{"compound": "monoclinic PbCdSSe", "space_group": "Cm, No. 8", "method": "GGA-PBEsol", "mass per unit volume [g cm⁻³]": 7.498, "nearest-neighbor distance averaged over all atoms [Å]": 2.770, "unit-cell edge length a [Å]": 13.41, "unit-cell edge length b [Å]": 4.081, "c [Å]": 7.088, "β (conventional cell) [degrees]": 100.4}
{"compound": "monoclinic Ag2C2N2SeS", "space_group": "Pm, No. 6", "method": "GGA-PBEsol", "mass per unit volume [g cm⁻³]": 3.414, "nearest-neighbor distance averaged over all atoms [Å]": 1.557, "unit-cell edge length a [Å]": 6.302, "unit-cell edge length b [Å]": 4.281, "c [Å]": 7.421, "β (conventional cell) [degrees]": 113.1}
{"compound": "trigonal TiTa3Co8", "space_group": "P3m1, No. 156", "method": "GGA-PBEsol", "mass per unit volume [g cm⁻³]": 12.19, "nearest-neighbor distance averaged over all atoms [Å]": 2.456, "unit-cell edge length a [Å]": 4.683, "c [Å]": 7.621, "mean bond length between the Ta site and its 16 nearest neighbours [Å]": 2.774}
{"compound": "Na2CO3", "space_group": "P21/m", "method": "GGA-PBEsol", "mass per unit volume [g cm⁻³]": 2.394, "nearest-neighbor distance averaged over all atoms [Å]": 1.618, "unit-cell edge length a [Å]": 3.236, "unit-cell edge length b [Å]": 9.527, "c [Å]": 4.771, "β (conventional cell) [degrees]": 91.80, "experiment": "Na2CO3 (C2/m): density = 2.532 g/cm³ (at STP)"}
{"compound": "Au8Zn3", "space_group": "C2/m", "method": "r²SCAN", "mass per unit volume [g cm⁻³]": 16.10, "nearest-neighbor distance averaged over all atoms [Å]": 2.712, "unit-cell edge length b [Å]": 3.683, "β (conventional cell) [degrees]": 105.7, "mean bond length between the Zn site and its 12 nearest neighbours [Å]": 2.869}
{"compound": "monoclinic La4SiO8", "space_group": "C2/m, No. 12", "method": "r²SCAN", "mass per unit volume [g cm⁻³]": 5.555, "nearest-neighbor distance averaged over all atoms [Å]": 2.127, "unit-cell edge length a [Å]": 14.82, "unit-cell edge length b [Å]": 3.560, "c [Å]": 10.30, "β (conventional cell) [degrees]": 128.5}
{"compound": "orthorhombic InCl3", "space_group": "Immm, No. 71", "system": "P = 2 GPa", "method": "rev-vdW-DF2", "mass per unit volume [g cm⁻³]": 3.851, "nearest-neighbor distance averaged over all atoms [Å]": 2.525, "mean bond length between the In site and its 4 nearest neighbours [Å]": 2.523, "experiment": "InCl3 (C2/m) at ambient pressure: density = 3.46 g/cm³ (298 K)"}
{"compound": "tetragonal Cs2TaOBr5", "space_group": "I4mm, No. 107", "method": "HSE", "mass per unit volume [g cm⁻³]": 4.380, "nearest-neighbor distance averaged over all atoms [Å]": 2.682, "unit-cell edge length a [Å]": 7.567, "c [Å]": 11.42, "mean radius of the first coordination shell around the bromine site [Å]": 2.618}